{"formula": "substitutional Mg_Hf defect at the (100) 180° domain wall of Pca2_1 HfO2", "case": "no sign change of the tetragonal X_2⁻ mode, polar layers in register, net charge -2, defect at fractional position (0, 0, 0) of the nonpolar parent, wall area 51 Å² per defect", "xc": "LDA on r2SCAN+rVV10 geometries", "remark": "not checked against measurements; uncorrected for its images' field, which can attract the wall", "energy difference between the two domains (absolute value) [eV]": 0.005}
{"formula": "a-InGaZnO (In:Ga:Zn = 1:3:6)", "case": "In atom (bonded to 5 O; to 6 O without the defect; 3.73 Å from the defect) at an O vacancy (charge 0; the missing O was bonded to 1 Ga and 3 Zn; nearest metals Zn at 1.4 Å, Ga at 1.6 Å, Zn at 2.4 Å, Zn at 2.6 Å and Zn at 3.3 Å)", "xc": "DFT (r2SCAN)", "remark": "such values missed their lab check, which had only other elements; a learned potential made the glass; includes a lasting rearrangement of the glass; the sign means little, as η is near 1", "¹¹⁵In quadrupolar coupling constant C_Q [MHz]": -203, "electric field gradient asymmetry parameter": 0.93}
{"formula": "tetragonal P42/nmc ZrO2 with Tb substituting 18.8% of the cation sites and charge-compensating vacancies on 4.69% of the O sites", "case": "zero stress, one Zr26Tb6O61 special quasirandom structure (SQS)", "xc": "r2SCAN+rVV10", "remark": "nearer to cubic than to tetragonal", "mean atomic charge of Tb from Bader analysis [e]": 2.22, "mean atomic charge of Zr from Bader analysis [e]": 2.69, "mean atomic charge of O from Bader analysis [e]": -1.36}
{"formula": "4H-SiC(0001), with one OH on each top Si atom", "case": "ordered monolayer of the silanetriol C11H26O4Si (O-H* + R-Si(OH)3 → O-Si(OH)2R* + H2O, R = 11-hydroxyundecyl), 4.88 molecules per nm², 2 per cell", "xc": "rev-vdW-DF2", "remark": "this kind of calculation missed its lab check; on the hexagonally stacked one of this polytype's two terraces; such changes were mostly too negative; the silanes aren't cross-linked; the uncoated slab has two close forms, which differ in work function", "ΔΦ (vacuum level shift, no band bending) [eV]": 1.69}